Q: What does GGA-PBE give for NbSn2O6 (P-3m1) (on the lattice of NbTi2O6)?
A: The average DOS within approximately ±0.2 eV of the Fermi level is 0.404 states/eV per atom.